First-principles data

MS-B86bl gives B2 LiPd (biaxially strained by +3% in the (111) plane, cell otherwise fixed) a density of states N(E) averaged over approximately E$_F$ ± 0.2 eV of 0.383 states/eV per atom, a mean magnitude of the group velocity on the Fermi surface of 7.275 10⁵ m/s, an elastic strain energy of 13.38 meV/atom and a ⟨σ$_∥$⟩ (tension positive) of 5.544 GPa. N12 predicts that TaNi$_2$Si$_2$ (space group I4/mmm) has a density of states N(E) averaged over approximately E$_F$ ± 0.2 eV of 0.439 states/eV per atom. AM05 predicts that ScInGaAl (space group Pmmm) has a density of states N(E) averaged over approximately E$_F$ ± 0.2 eV of 0.427 states/eV per atom. AM05 predicts that GaAlNAs (space group P3m1) has a density of states N(E) averaged over approximately E$_F$ ± 0.2 eV of 0.071 states/eV per atom. WC predicts that LaPtCu$_2$ (space group R3m) has a density of states N(E) averaged over approximately E$_F$ ± 0.2 eV of 0.450 states/eV per atom and a mean magnitude of the group velocity on the Fermi surface of 4.416 10⁵ m/s. r2SCAN+SOC gives In$_3$AuBi$_4$ (space group I$\bar{4}$2m) a density of states N(E) averaged over approximately E$_F$ ± 0.2 eV of 0.410 states/eV per atom. DFT-r2SCAN gives Hf$_2$SnSe$_4$Te$_2$ (space group P3m1) (same cell size and shape as Hf$_2$TiSe$_4$Te$_2$) a density of states N(E) averaged over approximately E$_F$ ± 0.2 eV of 0.182 states/eV per atom. DFT-r2SCAN gives PdPt$_2$Sb$_2$ (space group R$\bar{3}$m) (+1% uniaxial strain parallel to [1$\bar{1}$00]) a density of states N(E) averaged over approximately E$_F$ ± 0.2 eV of 0.356 states/eV per atom, an elastic strain energy of 0.413 meV/atom and a σ$_{uniaxial}$ (tensile > 0) of 0.653 GPa.